At the r²SCAN ΔSCF level, an In atom (neighbours O at 2.13, 2.16, 2.18, 2.19, 2.26 and 2.26 Å; nearest metal Zn at 2.86 Å; 2.67 Å from the defect) at interstitial H (charge +1; as a hydroxyl; nearest metals Ga at 2.6 Å, Zn at 2.6 Å, In at 2.7 Å, In at 2.7 Å and In at 2.7 Å) in amorphous In-Ga-Zn-O (In:Ga:Zn = 2:3:1) (remark: not checked against measurements; a learned potential made the glass; the structure isn't a minimum in HSE06; includes a lasting rearrangement of the glass; without the cell's charged background, about 0.2 eV higher per unit of positive charge) shows an In 3d binding energy relative to the average for indium in the defect-free film of 0.03 eV.
At the r²SCAN ΔSCF level, an In atom (neighbours O at 2.04, 2.15, 2.30, 2.34 and 2.39 Å; H at 1.85 Å; nearest metal Zn at 3.03 Å; 1.85 Å from the defect) at an O vacancy holding two H (charge 0; as two H on metals; the missing O was bonded to 2 In and 1 Zn; nearest metals Zn at 2.0 Å, In at 2.1 Å, Zn at 2.9 Å, In at 3.1 Å and Zn at 3.4 Å) in amorphous In-Ga-Zn oxide (In:Ga:Zn = 2:1:2) (remark: not checked against measurements; a learned potential made the glass; includes a lasting rearrangement of the glass) shows an In 3d binding energy relative to the average for indium in the defect-free film of 0.00 eV.
At the PBEsol ΔSCF on r²SCAN geometries level, In on Hf's site next to Ta on Hf's site in monoclinic HfO2 (P21/c) (charge 0, atom: In with 7 O at 2.10 to 2.38 Å, part of the defect) (remark: such values missed their lab check, which had only other elements) shows a ΔEB(In 3d) relative to In_Hf (q = -1) of 0.25 eV.
According to r²SCAN ΔSCF, an In atom (neighbours O at 2.09, 2.12, 2.19 and 2.21 Å; H at 1.86 Å; nearest metal In at 3.33 Å; 1.86 Å from the defect) at an O vacancy holding one H (charge -1; as H on metal; the missing O was bonded to 4 In; nearest metals In at 2.0 Å, In at 2.1 Å, In at 2.3 Å, In at 2.4 Å and In at 3.8 Å) in amorphous indium-gallium oxide (1:1 In:Ga) (remark: not checked against measurements; a learned potential made the glass; it may ionize in a larger cell; metals trap two of the electrons, and in HSE06 such forms are almost never as stable as charge +1; without the cell's charged background, about 0.2 eV higher per unit of positive charge) has an In 3d binding energy relative to the average for indium in the defect-free film of -0.06 eV.
At the r²SCAN ΔSCF on HSE06 geometries level, an In atom (bonded to 3 O at 2.00 to 2.27 Å and 1 N at 2.09 Å; bonded to the added N; 0.1 Å into the amorphous SiO2 from the interface) at an O vacancy with added N (charge -1; 1.3 Å into the amorphous InGaZnO4 from the interface) in a stack of all-amorphous SiO2-on-InGaZnO4 stack (remark: atoms' shifts narrowly missed their lab check; one small model of the interface) shows a defect-induced shift in the In 3d binding energy of the same atom of -0.53 eV.
At the r²SCAN ΔSCF level, an In atom (neighbours O at 2.08, 2.12, 2.15 and 2.15 Å; H at 1.85 Å; nearest metal Zn at 3.13 Å; 1.85 Å from the defect) at an O vacancy holding two H (charge 0; as two H on metals; the missing O was bonded to 2 In and 2 Zn; nearest metals Zn at 2.1 Å, In at 2.3 Å, In at 2.5 Å, In at 3.0 Å and Zn at 3.3 Å) in amorphous indium-zinc oxide (2:1 In:Zn) (remark: not checked against measurements; a learned potential made the glass; includes a lasting rearrangement of the glass) shows an In 3d binding energy relative to the average for indium in the defect-free film of 0.01 eV.
According to LAK ΔSCF on r²SCAN geometries, an In atom (neighbours O at 2.05, 2.11, 2.18 and 2.23 Å; H at 1.71 Å; nearest metal Ga at 3.21 Å; 1.71 Å from the defect) at an O vacancy holding one H (charge -1; as H on metal; the missing O was bonded to 2 In and 1 Ga; nearest metals In at 1.6 Å, Ga at 1.8 Å, In at 2.5 Å, Ga at 3.1 Å and Ga at 3.3 Å) in amorphous indium-gallium oxide (1:2 In:Ga) (remark: not checked against measurements; a learned potential made the glass; metals trap two of the electrons, and in HSE06 such forms are almost never as stable as charge +1; without the cell's charged background, about 0.2 eV higher per unit of positive charge) has an In 3d binding energy relative to the average for indium in the defect-free film of -0.69 eV.
At the HSE06 ΔSCF on r²SCAN geometries level, an In atom (with a share of the trapped electrons; neighbours O at 2.14, 2.16, 2.19, 2.22 and 2.29 Å; nearest metal In at 2.86 Å; 2.12 Å from the defect) at an O vacancy (charge 0; the missing O was bonded to 4 In; nearest metals In at 1.9 Å, In at 2.1 Å, In at 2.3 Å, In at 2.8 Å and In at 3.9 Å) in amorphous In2O3 (remark: not checked against measurements; a learned potential made the glass; the structure isn't a minimum in HSE06; it may ionize in a larger cell) shows an In 3d binding energy relative to the average for indium in the defect-free film of -0.26 eV.